Calculated properties

According to ωB97X-D3(BJ), gaseous S2 (name: disulfur) has a sulfur–sulfur distance of 1.878 Å.